In2B4N3As3 in Amm2 by HSE06+D3(BJ) → calculated E_gap 0.62 eV